formula & space group & method & compression modulus [GPa] \\
\hline
C$_8$H$_2$Mn$_2$O$_6$ & R$\bar{3}$, no. 148 & r²SCAN+rVV10 & 23 \\
Mg-Cu-Zn compound MgCu$_4$Zn$_8$ & I4/mmm, no. 139 & r2SCAN & 108 \\